Simulation summary

With transition-state theory on r²SCAN+rVV10, we obtain for 1,2,4-triazole adsorbed on methylated a-SiO2 slab modeling SiOCH, bearing 2.8 Si-CH3 groups and 1.4 OH groups per nm² (1.45 nm² surface unit cell, gas-phase pressure of 10 Pa) (remark: not checked against measurements; one patch of a glass that a learned potential made; the slab may have a lower form) a log10 of the equilibrium fractional coverage by the intact molecule, ignoring reactions (250 °C) of -4.2.

With LAK, we obtain for RuSn2 in I4/mcm (r2SCAN structure) a mean Fermi velocity of 7.02 ×10⁵ m/s.

With HSE06 on r²SCAN geometries, we obtain for an O atom (bonded to 2 In, 1 Ga and 1 Zn; to 1 In, 1 Ga and 1 Zn without the defect; 2.96 Å from the defect) at an O vacancy holding two H (charge 0; as two H on metals; the missing O was bonded to 1 In, 1 Ga and 2 Zn; nearest metals In at 1.9 Å, Zn at 2.4 Å, Zn at 2.4 Å, Ga at 2.7 Å and Zn at 3.4 Å) in amorphous indium gallium zinc oxide with an atomic ratio of In:Ga:Zn = 1:1:2 (remark: such values missed their lab check; a learned potential made the glass; includes a lasting rearrangement of the glass) a quadrupole coupling C_Q of ¹⁷O of 1.65 MHz.

Calculations on an O atom (neighbours Zn at 1.86 Å (which has 3 O), Ga at 1.87 Å (4 O), Ga at 1.91 Å (4 O); 2.46 Å from the defect) at an O vacancy (charge 0; the missing O was bonded to 2 Ga and 2 Zn; nearest metals Ga at 1.4 Å, Zn at 1.6 Å, Zn at 2.3 Å, Ga at 2.4 Å and Zn at 3.5 Å) in InGaZnO4 with an amorphous structure (broadening = 1 eV, energy calibrated to expt. ZnO peak) with LAK with a full core hole on r²SCAN geometries (remark: not checked against measurements; a learned potential made the glass) yield a peak cross-section of the O K-edge absorption (1st of 4 peaks) of 1.19 Mb, a peak cross-section of the O K-edge absorption (2nd of 4 peaks) of 1.03 Mb, a peak cross-section of the O K-edge absorption (3rd of 4 peaks) of 0.62 Mb and a peak cross-section of the O K-edge absorption (4th of 4 peaks) of 0.43 Mb.

With DFT-r2SCAN, we obtain for a pair made of a substitutional chlorine impurity at the carbon site and the fluorine interstitial in 4H-silicon carbide (most favourable atomic arrangement for each defect charge) (remark: not checked against measurements) a lowest principal value of the elastic dipole (positive if it expands the crystal) (charge 0) of 24.0 eV, a middle principal value of the elastic dipole (positive if it expands the crystal) (charge 0) of 28.4 eV and a highest principal value of the elastic dipole (positive if it expands the crystal) (charge 0) of 33.2 eV.

Calculations on interstitial Li in diamond-cubic Ge in Fd-3m (charge +1) with DFT-PBEsol (remark: the host's gap nearly or wholly closes in this functional) yield a stretching force constant between Li and Ge (the 4 nearest Ge) of 2.0 eV/Å² and a stretching force constant between Li and Ge (the 5th to 10th nearest Ge) of 0.7 eV/Å².

Calculations on the polar o-phase of Hf0.5Zr0.5O2 (Pca2₁) (ε = -3% (biaxial), (111) film, Hf16Zr16O64 SQS supercell, uniform P reversal, spacer and polar layers trading places) with r²SCAN+rVV10 yield a volume per cation site (at the transition state) of 33.10 Å³ and a calculated band gap (at the transition state) of 4.72 eV.

Calculations on the fluorine interstitial in tungsten(VI) oxide in P21/c with DFT-r2SCAN (remark: the guest may have taken a host atom's site) yield a Bader charge of the F atom (defect charge +3) of -0.72 e.